Computed values

LDA gives CoPtNi2Al4 (space group #99) a magnetization M of 0.0 μB/atom.

r²SCAN predicts that TiAlO3 (space group Pnma) (+1.5% biaxial strain in the (001) plane) has a magnetization M of 0.2 μB/atom.

HISS gives Gd4PtHg2Ga (space group #47) (uniaxially strained by -2.25% along [010]) a magnetization M of 3.7 μB/atom.

vdW-DF-cx predicts that CuMn2NbO6 (space group #146) has a magnetization M of 0.2 μB/atom.

r²SCAN predicts that SrFe2Se6 (space group #162) has a magnetization M of 0.6 μB/atom.

BEEF-vdW gives FeTi2Si2 (space group P4/mbm) (+1% biaxial strain in the (100) plane) a magnetization M of 0.2 μB/atom.

r²SCAN predicts that Mg2In3MnS8 (space group #166) (under an applied pressure of 1.5 GPa) has a magnetization M of 0.3 μB/atom.

TASK predicts that Fe5Ga2Ge (space group #139) has a magnetization M of 1.5 μB/atom.

GGA-PBEsol gives CsMnVF6 (space group #163) a magnetization M of 0.8 μB/atom.

HISS gives Fe2WCSn (space group #123) a magnetization M of 0.8 μB/atom.

GGA-PBEsol gives Fe3Co2Pt (space group #164) (keeping the Fe3Co2Ni lattice) a magnetization M of 1.9 μB/atom.

HSE predicts that Cr2Pd2AgAu3 (space group Fmmm) has a magnetization M of 1.1 μB/atom.

r²SCAN gives FePtAl (space group #194) a magnetization M of 1.0 μB/atom.

r²SCAN gives MgCu2ZnO4 (space group #5) (remark: doubtful) a magnetization M of 0.2 μB/atom.

GGA-PBEsol predicts that La2Ni3MnSn4 (space group P-4m2) (remark: not the ground state) has a magnetization M of 0.3 μB/atom.

HSEsol gives Eu4Sb2O (space group #139) a magnetization M of 4.0 μB/atom.